{"formula": "interstitial H in a stack of monoclinic HfO2(010) between W(110) electrodes with 5.6 more O per nm²", "case": "1.3 Å from the electrode's outer plane at interface 1, 9.4×10¹³ per cm²", "xc": "r2SCAN meta-GGA", "remark": "one site in one model; only its sign was checked against measurements", "Δφ_bn (positive if EWF rises) [eV]": -0.02}
{"formula": "amorphous oxide with a metal composition of In:Ga:Zn = 1:3:6", "case": "Zn atom (bonded to 5 O; to 4 O without the defect; 2.62 Å from the defect) at an O vacancy holding two H (charge 0; as two H on metals; the missing O was bonded to 1 Ga and 3 Zn; nearest metals Zn at 2.0 Å, Zn at 2.1 Å, Ga at 2.6 Å, Zn at 2.8 Å and Zn at 3.3 Å)", "xc": "r2SCAN meta-GGA", "remark": "not checked against measurements; a learned potential made the glass; with the core hole its sign may differ", "ΔE_B(Zn 1s, initial state) with respect to the pristine-film Zn average [eV]": 0.14, "change in the atom's initial-state Zn 1s binding energy on introducing the defect [eV]": 0.01}
{"formula": "methylated silica glass (SiCOH) with equal numbers of methyl groups and Si atoms (simulation cell Si₂₂C₂₂O₃₃H₆₆)", "case": "one Ne atom, at one cell's bottleneck, centred 1.87 Å from the nearest atom of the undisturbed glass, closest contact Ne to H 2.29 Å, at the transition state", "xc": "r2SCAN+rVV10", "remark": "the glass is a bond-switching model; the gas only turns or shifts at the saddle", "Bader charge on Ne [e]": -0.03, "maximum atomic displacement of the glass [Å]": 0.64, "glass strain energy [eV]": 0.07}
{"formula": "amorphous InGaZnO₄ with a low mass density of 4.75 g cm⁻³", "case": "O atom (bonded to 3 In and 1 Ga; to 3 In without the defect; 2.45 Å from the defect) at an O vacancy (charge +2; the missing O was bonded to 1 In, 1 Ga and 1 Zn; nearest metals Ga at 2.1 Å, In at 2.5 Å, Zn at 2.5 Å, In at 3.3 Å and Ga at 3.4 Å)", "xc": "LAK on r2SCAN geometries", "remark": "such values missed their lab check; a learned potential made the glass", "C_Q(¹⁷O) [MHz]": 2.22}